Simulation summary

Li4NbO4 in I4/m, tetragonal / GGA-PBEsol / lattice parameter along the a axis: 7.613 Å / c lattice constant: 3.264 Å / volumetric mass density: 3.242 g/cm³ / average nearest-neighbor distance: 1.921 Å
Mg6As2BiSb in Fmm2 / GGA-PBE / lattice parameter along the a axis: 8.845 Å / length of lattice vector b: 9.363 Å / c lattice constant: 13.24 Å / volumetric mass density: 3.794 g/cm³ / average nearest-neighbor distance: 2.758 Å
rock salt tin antimonide in Fm-3m, cubic / r²SCAN / lattice parameter along the a axis: 6.141 Å / volumetric mass density: 6.897 g/cm³ / average nearest-neighbor distance: 3.070 Å / shortest Sb–neighbor distance in the first coordination shell: 3.070 Å / d_max from Sb to its first coordination shell: 3.070 Å [observed: a = 6.13 Å (NaCl type), density = 6.94 g/cm³ (B1)]
Ag2Cu3NiSn2 in Amm2, orthorhombic, under biaxial strain of +2% in the (001) plane / GGA-PBEsol / lattice parameter along the a axis: 4.457 Å / length of lattice vector b: 5.621 Å / c lattice constant: 9.788 Å / volumetric mass density: 9.515 g/cm³ / average nearest-neighbor distance: 2.677 Å / shortest Ni–neighbor distance in the first coordination shell: 2.674 Å